First-principles data

Q: What does PBEsol ΔSCF on r2SCAN+rVV10 geometries give for a surface Hf atom (bonded to 4 O and 2 F, and to Cl of the adsorbate; 0.9 Å below the adsorbate-free surface's top heavy atom) beside reacted HCl (split into Cl (on Hf) and H (on O)) on fluorinated monoclinic HfO2(001), with 7.6 bridging F per nm² (coverage 0.95 per nm²) (remark: its lab check passed, but had no case like this; one of several forms of this termination; the surface is metastable, as it has a lower form; its calibration, in a metal, may not carry over; other products may be lower; less sure for a transition metal in a compound)?
A: The BE(Hf 4f7/2) relative to E_vac of the surface prior to adsorption (single-line experimental calibration) is 22.61 eV.